First-principles data

Formula & System & Method & Remark & Result \\
\hline
otherwise pristine InP(001)-2×4 in the mixed-dimer model & reaction H2(g) + Cl* → H* + HCl(g) (exchange with a surface group; the molecule's H atom bonds to the surface group's Cl atom, and the rest of the molecule stays on the surface) at a surface In atom, adjacent P-H group, surface supercell of 2.77 nm² & r2SCAN+rVV10 & - & d(H–Cl) at the TS (bond formed) 1.65 Å; R(H-H) in the transition-state geometry, bond broken 0.95 Å; transition-state interatomic distance of the In–Cl bond broken in the reaction 2.97 Å; lower bound on the TS imaginary frequency 569 1/cm \\
the aqueous cleavage of the Al-As bond of AlCl2(H2O)-AsH2 (a cluster model of AlAs) by HF & 3 further explicit waters, etchant at 1 mol/L, direct path with no adduct & r2SCAN-D4/SMD//B3LYP-D4 & this method missed its lab check; the change with temperature is unreliable; the metal has fewer neighbors than in many solids, so may react far more easily than its film; the metal may hold too few waters; ωB97M-V's barriers on metals are below measured ones & log10 of the Eyring rate constant per bond (s⁻¹) at 80 °C and 1 M etchant 3.1 \\